At the ωB97M-V/SMD//B3LYP-D4 level, the intermediate in the aqueous cleavage of the B-N bond of B(OH)2-NHBH2 (a cluster model of boron nitride) by water (3 further explicit waters, in pure water, associative path; at this point: adduct) shows a Wiberg bond order (WBO) of the boron–nitrogen bond to the leaving group of 0.78, a net atomic charge of the boron centre from intrinsic atomic orbitals of 0.87 e and an IAO partial charge of the leaving nitrogen atom of -0.81 e.

According to ωB97M-V/SMD//B3LYP-D4, the first intermediate in the aqueous cleavage of the B-N bond of B(NH2)(OH)-NHB(NH2)2 (a cluster model of boron nitride) by HF2⁻ (3 further explicit waters, etchant at 1 mol/L, associative path; at this point: adduct) has a Wiberg bond order (WBO) of the boron–nitrogen bond to the leaving group of 0.85, a net atomic charge of the boron centre from intrinsic atomic orbitals of 0.89 e, an IAO partial charge of the leaving nitrogen atom of -0.87 e and a Wiberg index of the B–F bond just formed of 0.69.